- ScBiS2 in C2/c, (010) surface, 5.5 Å film: r2SCAN surface energy per unit area 0.6 J/m^2
- Hg3Zn2Te5 in C2, (100) surface, 10.0 Å film: HSE06 surface energy per unit area 0.4 J/m^2
- Mg-La-Au-In compound Mg3La3Au2In in No. 189, (10-10)-oriented surface, 6.5 Å thin film: MACE-MPA-0 (machine-learned potential) surface energy per unit area 0.8 J/m^2
- Sr4Sb2N in No. 139, (100)-oriented surface, 5.0 Å thin film: HSE06 (remark: doubtful: it includes the strain energy of another functional's geometry) surface energy per unit area 0.6 J/m^2
- ε-Ti2N in P42/mnm, (110) surface, 13.9 Å film: r2SCAN surface energy per unit area 2.6 J/m^2
- LuSeO3F in No. 11, (010)-oriented surface, 10.3 Å thin film: r2SCAN+D4 (remark: doubtful: it includes the strain energy of another functional's geometry) surface energy per unit area 0.6 J/m^2
- Ti-In compound Ti5In6 in No. 71, (001)-oriented surface, 13.2 Å thin film: PBEsol surface energy per unit area 1.5 J/m^2
- CaNiSb2 (calcium nickel antimonide) in No. 129, (100)-oriented surface, 6.5 Å thin film: HISS (remark: doubtful: it includes the strain energy of another functional's geometry) surface energy per unit area 0.8 J/m^2
- TiAg4 in I4/m, (100) surface, 12.8 Å film: PBEsol surface energy per unit area 1.8 J/m^2
- Pb3O4 (lead oxide) in No. 55, (100)-oriented surface, 17.0 Å thin film: SevenNet-l3i5 (machine-learned potential) surface energy per unit area 0.2 J/m^2
- ScTiAg4 in P4/mmm, (110) surface, 9.7 Å film: HSE06 (remark: doubtful: it includes the strain energy of another functional's geometry) surface energy per unit area 1.1 J/m^2
- BaMg2Zn2Ge2 (barium magnesium zinc germanide) in No. 166, (11-20)-oriented surface, 4.5 Å thin film: r2SCAN surface energy per unit area 0.6 J/m^2
- Mn-Rh-Ni-Ga compound MnRhNiGa in No. 216, (110)-oriented surface, 8.3 Å thin film: HSE06 (remark: doubtful: it includes the strain energy of another functional's geometry) surface energy per unit area 1.8 J/m^2
- Ti-Co-Al compound TiCoAl2 in No. 166, (11-20)-oriented surface, 6.9 Å thin film: EAM (force field) surface energy per unit area 1.3 J/m^2
- Rb2AgNbSe4 (rubidium silver niobium selenide) in No. 70, (100)-oriented surface, 4.5 Å thin film: PBEsol surface energy per unit area 0.9 J/m^2
- SrCo4Ge6 (strontium cobalt germanide) in No. 121, (001)-oriented surface, 8.5 Å thin film: PBEsol surface energy per unit area 1.3 J/m^2
- Cs2NaVO4 (cesium sodium vanadium oxide) in No. 11, (010)-oriented surface, 15.3 Å thin film: PBEsol surface energy per unit area 0.3 J/m^2
- MgCdS2 (magnesium cadmium sulfide) in No. 115, (100)-oriented surface, 14.2 Å thin film: r2SCAN surface energy per unit area 0.6 J/m^2
- Sc6BiO12 in R-3, (11-20) surface, 9.4 Å film: PBEsol surface energy per unit area 1.2 J/m^2
- V3W in Fm-3m, (110) surface, 6.4 Å film: LDA+SOC surface energy per unit area 3.1 J/m^2
- MoSi2-type Au2Al in I4/mmm, (101) surface, 12.4 Å film: MS0 (remark: doubtful: it includes the strain energy of another functional's geometry) surface energy per unit area 1.4 J/m^2
- AgAsS in No. 62, (001)-oriented surface, 8.9 Å thin film: LDA (remark: doubtful: it includes the strain energy of another functional's geometry) surface energy per unit area 0.9 J/m^2
- Zr-Al compound Zr2Al3 in No. 83, (110)-oriented surface, 4.7 Å thin film: EAM (force field) surface energy per unit area 1.4 J/m^2
- Ta-W-Mo compound Ta2WMo6 in No. 12, (100)-oriented surface, 12.2 Å thin film: EAM (force field) surface energy per unit area 2.6 J/m^2
- SnZrBr6 (tin zirconium bromide) in No. 148, (11-20)-oriented surface, 13.6 Å thin film: HISS (remark: doubtful: it includes the strain energy of another functional's geometry) surface energy per unit area 0.1 J/m^2
- BaLa2O2 (barium lanthanum oxide) in No. 139, (101)-oriented surface, 8.1 Å thin film: PBEsol surface energy per unit area 0.6 J/m^2
- Co2AlSi in Fm-3m, (110) surface, 7.9 Å film: WC (remark: doubtful: it includes the strain energy of another functional's geometry) surface energy per unit area 1.7 J/m^2
- Na3CrO4 (sodium chromium oxide) in No. 121, (100)-oriented surface, 10.0 Å thin film: HSE06 (remark: doubtful: it includes the strain energy of another functional's geometry) surface energy per unit area 0.7 J/m^2
- Mg-Rh-Pd-Au compound Mg4RhPd2Au in No. 166, (11-20)-oriented surface, 6.7 Å thin film: PET-OMat-S (machine-learned potential) surface energy per unit area 1.0 J/m^2
- Zr-Pd-In compound ZrPdIn2 in No. 63, (001)-oriented surface, 13.9 Å thin film: r2SCAN surface energy per unit area 1.5 J/m^2
- KRh2As2 in I4/mmm, (100) surface, 7.9 Å film: r2SCAN surface energy per unit area 1.0 J/m^2
- Mg-Pt-Au compound Mg3PtAu2 in No. 123, (101)-oriented surface, 12.1 Å thin film: PBEsol surface energy per unit area 1.3 J/m^2